formula; symmetry; case; theory; result
Au3ScO6; P-1; free holes; HSE06 + SOC; "absolute Seebeck coefficient S(T = 300 K) at doping level N = 1e+18 cm⁻³ 586 μV/K; absolute Seebeck coefficient S(T = 300 K) at doping level N = 1e+19 cm⁻³ 389 μV/K; absolute Seebeck coefficient S(T = 300 K) at doping level N = 1e+20 cm⁻³ 202 μV/K; absolute Seebeck coefficient S(T = 300 K) at doping level N = 1e+21 cm⁻³ 90 μV/K"
Cs2PbO2; P-1; at 300 K; r2SCAN+rVV10; "phonon thermal conductivity (κph) 0.67 W/(m K); phonon thermal conductivity of the isotopically pure crystal 0.67 W/(m K); lattice thermal conductivity at a crystallite size of 100 nm 0.57 W/(m K); lattice thermal diffusivity αL 0.48 mm²/s; isochoric heat capacity per unit volume 1.38 MJ/(m³ K); heat-capacity-weighted anharmonic linewidth-to-frequency ratio in percent 5.0"
FeGaRuO6; P-31c; -; r2SCAN+U; "root-mean-square displacement of iron along the c axis at 298 K 0.071 Å; 298 K rms displacement ⟨u_⊥c²⟩^(1/2) of iron atoms 0.071 Å; root-mean-square displacement of gallium along the c axis at 298 K 0.082 Å; 298 K rms displacement ⟨u_⊥c²⟩^(1/2) of gallium atoms 0.062 Å; root-mean-square displacement of ruthenium along the c axis at 298 K 0.062 Å; 298 K rms displacement ⟨u_⊥c²⟩^(1/2) of ruthenium atoms 0.053 Å"
defect chalcopyrite manganese gallium sulfide; -; T/K = 600; r²SCAN; "κL along a 4.5 W/(m K); κL along b 4.5 W/(m K); phonon thermal conductivity parallel to c 6.5 W/(m K)"